Within binary-encounter-Bethe (BEB) theory on G0W0 levels//ωB97X-D3(BJ), gaseous Al(C5Me5)Me (name: methyl(pentamethylcyclopentadienyl)aluminium) (remark: not checked against measurements) is found to have an electron impact energy at maximum σ_ion of 68 eV.
gaseous BH2(vinyl) (name: vinylborane) was studied in binary-encounter-Bethe (BEB) theory on G0W0 levels//ωB97X-D3(BJ) (remark: not checked against measurements), where its electron impact energy at maximum σ_ion equals 70 eV.
Within binary-encounter-Bethe (BEB) theory on G0W0 levels//ωB97X-D3(BJ), gaseous BMe2(OEt) (name: ethoxydimethylborane) (remark: not checked against measurements) is found to have an electron impact energy at maximum σ_ion of 76 eV.
gaseous CMe4 (name: neopentane) was studied in binary-encounter-Bethe (BEB) theory on G0W0 levels//ωB97X-D3(BJ) (remark: not checked against measurements), where its electron impact energy at maximum σ_ion equals 73 eV.
Within binary-encounter-Bethe (BEB) theory on G0W0 levels//ωB97X-D3(BJ), gaseous GaH(OtBu) (name: (tert-butoxo)hydridogallium) (remark: not checked against measurements) is found to have an electron impact energy at maximum σ_ion of 76 eV.
Within binary-encounter-Bethe (BEB) theory on G0W0 levels//ωB97X-D3(BJ), gaseous Sn(OH)4 (name: tetrahydroxotin) (remark: not checked against measurements) is found to have an electron impact energy at maximum σ_ion of 88 eV.
Within binary-encounter-Bethe (BEB) theory on G0W0 levels//ωB97X-D3(BJ), gaseous AlMe3(thf) (name: trimethyl(tetrahydrofuran)aluminium) (remark: not checked against measurements) is found to have an electron impact energy at maximum σ_ion of 72 eV.
gaseous AlBr3(CO) (name: tribromo(carbonyl)aluminium) was studied in binary-encounter-Bethe (BEB) theory on G0W0 levels//ωB97X-D3(BJ) (remark: not checked against measurements), where its electron impact energy at maximum σ_ion equals 64 eV.